First-principles data

crystal  space group  functional  number of 5p electrons per barium atom in filled states  mean energy of the filled barium 5p states measured from the Fermi level [eV]  number of 4d electrons per palladium atom in filled states  mean energy of the filled palladium 4d states measured from the Fermi level [eV]  number of 5s electrons per tin atom in filled states  mean energy of the filled tin 5s states measured from the Fermi level [eV]
Ba2 Pd12 Sn7  P-3, no. 147  r2SCAN  5.9  -13.35  9.4  -3.04  1.5  -7.65